| Compound | Symmetry | System | Theory | Remark | Result |
|---|---|---|---|---|---|
| monoclinic hafnium(IV) oxide | - | Ba$_{Hf}$-H$_{i}$ associate, overall spin moment 0 μB when the defect charge is +1, 1 μB when it is 0 | HISS | a lower electronic state was found; one charge is never the lowest (negative U); the host also self-traps holes; such values missed their lab check | vertical photoionization energy (hole release from charge +1) 6.48 eV |
| θ-TaN | P-6m2 | Co migration by the vacancy mechanism, path: the lowest for long-range travel within one plane, on Ta's site, paired with a vacancy of Ta | RPBE | a rival form or path lies close; not checked against measurements | lowest principal value of the saddle's elastic dipole less the ground state's orientation average (positive if it expands the crystal) 1.3 eV; middle principal value of the saddle's elastic dipole less the ground state's orientation average (positive if it expands the crystal) 4.1 eV; highest principal value of the saddle's elastic dipole less the ground state's orientation average (positive if it expands the crystal) 16.6 eV |
| MFM capacitor at V = 0 (film: Pca21 HfO$_2$ (001), both electrodes: Mo (110)) | - | 8 cation planes thick, bcc Mo strained to fit the film, abrupt single-domain model, polarization counted from cubic fluorite, with 1 O removed for each outermost cation at its top interface, polarized away from the top interface | PBEsol on r2SCAN+rVV10 geometries | not checked against measurements | out-of-plane electric field in the film (negative if it opposes the polarization) 4.0 MV/cm |
| rutile titanium(IV) oxide | #136 | Rh$_{Ti}$ center, overall spin moment 1 μB when the defect charge is 0, 0 μB when it is -1 | DD-r2SCAN | depends on the cell's size; the host also self-traps holes; such values missed their lab check | vertical emission energy if radiative (hole capture at charge -1) 0.63 eV; vertical photoionization energy (hole release from charge 0) 1.96 eV |